[LAK on r²SCAN geometries] InGaZnO4 in a low-density amorphous state at 5.24 g/cm³, O atom (bonded to 1 In, 1 Ga and 2 Zn at 1.85 to 2.16 Å), defect-free quenched configuration #2 (remark: such values missed their lab check; a learned potential made the glass; the sign means little, as η is near 1): NQCC C_Q for ¹⁷O = 2.48 MHz